intermetallic Hf5Ru4In(110) surface (P4/mmm, #123), 4.5 Å film by PET-OMat-S (machine-learned potential) -> surface energy σ 1.72 J/m^2
ordered Cd0.8Zn0.2S0.8Te0.2(100) surface (I-4m2, #119), 4.1 Å film by DFT (PBEsol) -> surface energy σ 0.32 J/m^2
barium molybdenum iron phosphide (BaMoFeP2) (I-4m2, #119), (100)-oriented surface, 5.8 Å film by DFT (PBEsol) -> surface energy σ 1.58 J/m^2
SrAuSbSe3 (P21/m), (010) surface, 6.0 Å film by DFT (PBEsol) -> surface energy σ 0.54 J/m^2
strontium ruthenium germanide (SrRuGe3) (P63/mmc, #194), (11-20)-oriented surface, 9.2 Å film by DFT (r2SCAN) -> surface energy σ 1.05 J/m^2
W4Cr5 (I4/mmm), (110) surface, 12.6 Å film by MACE-MPA-0 (machine-learned potential) -> surface energy σ 2.84 J/m^2
intermetallic Ni4Al(001) surface (I4/m, #87), 5.3 Å film by HISS (remark: doubtful: it includes the strain energy of another functional's geometry) -> surface energy σ 2.31 J/m^2
silver zirconium chloride (Ag2ZrCl6) (R-3, #148), (0001)-oriented surface, 5.8 Å film by DFT (r2SCAN) -> surface energy σ 0.04 J/m^2
laurionite-type BaHOCl(010) surface, 11.9 Å film by r²SCAN+rVV10 (remark: doubtful: it includes the strain energy of another functional's geometry) -> surface energy σ 0.43 J/m^2
Mg2NiCu (Fm-3m), (110) surface, 4.3 Å film by MACE-MPA-0 (machine-learned potential) -> surface energy σ 0.91 J/m^2
Tb2O3 (P-3m1), (0001) surface, 17.3 Å film by DFT (PBEsol) -> surface energy σ 0.88 J/m^2
Zn3SSe2(010) surface (Cc, #9), 11.8 Å film by hybrid DFT (HSE06) -> surface energy σ 0.41 J/m^2